Calculated properties

ωB97X-D3(BJ) run on the gas-phase oxidative addition Rh(CH2CHCH2)(CO) + HF → RhH(CH2CHCH2)F(CO) finished: Rh partial charge in the first reactant (Hirshfeld scheme) = 0.19 e, length of the reacting F–H bond in the second reactant = 0.93 Å, Mayer bond order (MBO) of the reactive F–H bond in the second reactant = 0.97, Hirshfeld charge of the fluorine atom in the second reactant = -0.22 e
ωB97X-D3(BJ) run on oxidative addition RhH(CO)₃(g) + N₂H₄(g) → RhH(NH₂)₂(CO)₃(g) finished: Rh partial charge in the first reactant (Hirshfeld scheme) = 0.07 e, length of the reacting N–N bond in the second reactant = 1.42 Å, second-reactant N–N Mayer bond order for the bond that reacts = 1.08, q(N) (Hirshfeld, reacting atom of reactant 2) = -0.23 e